Computed values

According to r2SCAN, Nb₃Ni₄ [I4/mmm] (-0.75% (110) biaxial strain) has a V/N of 13.7 A^3/atom.
At the r2SCAN level, MoCr₅AlGa [Pmm2] (+1.2% (001) biaxial strain) shows a D(E) averaged from about 0.2 eV below to about 0.2 eV above EF of 0.646 states/eV per atom, an elastic strain energy of 4.839 meV per atom and a direction-averaged in-plane stress σip (positive for tension) of 5.289 GPa.
According to PBEsol, BaPdS₂O [Cmcm] has a formation energy of -1.13 eV per atom.
At the r2SCAN level, stannite-type Cu₂HgSiTe₄ (at a pressure of 3 GPa) shows a theoretical min. direct gap of 0.447 eV.
At the PBEsol level, Ge₄SSeTe₂ [P4̄m2] shows a theoretical band-gap energy of 0.00 eV.
According to PBEsol, PdCu₂Sn₄ [C2/m] has a formation energy of -0.20 eV per atom.
According to PET-OMat-S (machine-learned potential), SrCaMgAl₇ [P4̄m2] (at a pressure of 8 GPa) has a V/N of 19.8 A^3/atom.
According to EV93, LiVRhTl [F4̄3m] (with the lattice vectors of LiTaRhTl) has a hole effective mass (harmonic mean over directions) of 0.361 m_0.